First-principles data

Crystal & Symmetry & Case & Method & Remark & Result \\
\hline
ScGe₂SbTe₅ & P3m1 & +1.6% axial strain along [1-100] at fixed cross-section & LDA & - & theoretical smallest direct gap 0.369 eV \\
Ti₃CN₂ & C2/m & ordered C2/m structure & PET-OMAD-S (machine-learned potential) & - & atomic volume 9.5 A^3/atom \\
Ta₄InAlC₂ & P-6m2 & - & PET-OMat-S (machine-learned potential) & - & min. optical phonon freq. at Γ (imag. as negative) 55.39 cm⁻¹ \\
Ge₇Si₃ & R3m & (10-10) plane strained biaxially by -1.6% & GGA-PBE & - & lattice parameter along the a axis 4.020 Å; lattice constant c 48.28 Å; ρ 4.423 g cm⁻³; mean NN distance 2.410 Å; shortest bond length from Si to its first coordination sphere 2.340 Å; maximum first-shell bond length around silicon 2.443 Å \\
copper indium diselenide (CuInSe₂) & - & two-dimensional crystal, at the lattice parameters of CuInTe₂ & GGA-PBEsol & - & VBM depth below vacuum 5.31 eV \\
PdAu₂Ag₂Sb & P-4m2 & +3% [110]/[001] shear strain & LDA & - & theoretical E_g 0.00 eV \\
WMoSTe₃ & P3m1 & (0001) plane strained biaxially by +1.2% & r²SCAN & doubtful: the gap is so narrow that the bands may be crossed or inverted & theoretical E_g 0.12 eV \\
GeTe & P63mc & - & r²SCAN & doubtful: it includes the strain energy of another functional's geometry & ΔE relative to R3m 156.3 meV/atom \\